formula, symmetry, functional, mean distance from Pt to its 11 nearest neighbours [Å]
Pt3NiPd8, "P1, no. 1", GGA-PBEsol, 2.722